{"compound": "a-Ga2O3", "system": "Ga atom (bonded to 4 O; 3.51 Å from the defect) at interstitial H (charge +1; as a hydroxyl; nearest metals Ga at 2.4 Å, Ga at 2.5 Å, Ga at 3.0 Å, Ga at 3.1 Å and Ga at 3.2 Å)", "method": "LAK on r²SCAN geometries", "remark": "such values missed their lab check; a learned potential made the glass", "⁷¹Ga quadrupole coupling C_Q (eQV_zz/h) [MHz]": 35.8}
{"compound": "amorphous In-Ga-Zn oxide (In:Ga:Zn = 2:3:1)", "system": "Ga atom (bonded to 5 O at 1.86 to 2.07 Å), defect-free, quenched sample 6", "method": "HSE06 on r²SCAN geometries", "remark": "such values missed their lab check; a learned potential made the glass", "⁷¹Ga quadrupole coupling C_Q (eQV_zz/h) [MHz]": 12.5}
{"compound": "amorphous gallium zinc oxide with an atomic Ga:Zn ratio of 2:1", "system": "Ga atom (bonded to 4 O at 1.80 to 1.93 Å) (the lower in coupling of 2 such), defect-free, quenched sample 5", "method": "DFT (r2SCAN)", "remark": "such values missed their lab check; a learned potential made the glass", "⁷¹Ga quadrupole coupling C_Q (eQV_zz/h) [MHz]": -19.0, "EFG asymmetry parameter η": 0.62}
{"compound": "amorphous 1:4:1 indium-gallium-zinc oxide", "system": "Ga atom (bonded to 5 O; 2.41 Å from the defect) at interstitial H (charge -1; as a hydroxyl; nearest metals Ga at 2.4 Å, Ga at 2.6 Å, Zn at 2.7 Å, Ga at 2.8 Å and In at 3.0 Å)", "method": "HSE06 on r²SCAN geometries", "remark": "such values missed their lab check; a learned potential made the glass; it may ionize in a larger cell; metals trap two of the electrons, and in HSE06 such forms are almost never as stable as charge +1", "⁷¹Ga quadrupole coupling C_Q (eQV_zz/h) [MHz]": -13.8}
{"compound": "amorphous gallium zinc oxide with an atomic Ga:Zn ratio of 5:1", "system": "Ga atom (bonded to 5 O; 3.27 Å from the defect) (the higher in coupling of 2 such) at an O vacancy (charge 0; the missing O was bonded to 3 Ga; nearest metals Ga at 1.5 Å, Ga at 1.5 Å, Ga at 2.4 Å, Ga at 2.9 Å and Ga at 3.3 Å)", "method": "HSE06 on r²SCAN geometries", "remark": "such values missed their lab check; a learned potential made the glass", "⁷¹Ga quadrupole coupling C_Q (eQV_zz/h) [MHz]": 21.7}
{"compound": "amorphous gallium zinc oxide with an atomic Ga:Zn ratio of 1:1", "system": "Ga atom (bonded to 4 O; 3.87 Å from the defect) at an O vacancy holding two H (charge 0; as two H on metals; the missing O was bonded to 2 Ga and 1 Zn; nearest metals Ga at 1.8 Å, Zn at 2.0 Å, Zn at 3.0 Å, Zn at 3.1 Å and Ga at 3.2 Å)", "method": "LAK on r²SCAN geometries", "remark": "such values missed their lab check; a learned potential made the glass; includes a lasting rearrangement of the glass", "⁷¹Ga quadrupole coupling C_Q (eQV_zz/h) [MHz]": 12.9}
{"compound": "amorphous indium gallium oxide with an atomic In:Ga ratio of 1:2", "system": "Ga atom (neighbours O at 1.89, 1.96, 2.00 and 2.01 Å; H at 1.63 Å; nearest metal Ga at 2.96 Å; 1.63 Å from the defect) at interstitial H (charge -1; as H on metal; nearest metals Ga at 1.6 Å, Ga at 1.8 Å, Ga at 2.9 Å, Ga at 3.1 Å and In at 3.2 Å)", "method": "LAK on r²SCAN geometries", "remark": "such values missed their lab check; a learned potential made the glass; usually not the lowest form at this charge; includes a lasting rearrangement of the glass; the sign means little, as η is near 1", "⁷¹Ga quadrupole coupling C_Q (eQV_zz/h) [MHz]": -11.7, "EFG asymmetry parameter η": 0.93}
{"compound": "amorphous In-Ga-Zn oxide (In:Ga:Zn = 4:1:1)", "system": "Ga atom (bonded to 4 O; 2.58 Å from the defect) at interstitial H (charge +1; as a hydroxyl; nearest metals Zn at 2.4 Å, Zn at 2.5 Å, In at 2.6 Å, Ga at 2.6 Å and Ga at 2.8 Å)", "method": "DFT (r2SCAN)", "remark": "such values missed their lab check; a learned potential made the glass; the sign means little, as η is near 1", "⁷¹Ga quadrupole coupling C_Q (eQV_zz/h) [MHz]": 18.1, "EFG asymmetry parameter η": 0.95}
{"compound": "amorphous indium gallium oxide with an atomic In:Ga ratio of 1:5", "system": "Ga atom (bonded to 5 O at 1.90 to 1.96 Å), defect-free, quenched sample 8", "method": "DFT (r2SCAN)", "remark": "such values missed their lab check; a learned potential made the glass", "⁷¹Ga quadrupole coupling C_Q (eQV_zz/h) [MHz]": 14.6, "EFG asymmetry parameter η": 0.86}